DFT results

[PBEsol on HSE06 geometries] wurtzite gallium nitride, F–vacancy defect pair (FN–VGa), charge +2, spin 3/2, about Cs symmetry, nucleus: Ga with 4 N at 1.93 to 1.94 Å, 1.94 Å from the atom with the most spin, mean of 2 alike (remark: a state with opposed spins is lower; the ground state is unsure; the isotropic part lacks core polarization): isotropic ⁶⁹Ga hyperfine coupling a = -29.2 MHz, axial ⁶⁹Ga hyperfine coupling b (A∥ = a + 2b) = 1.12 MHz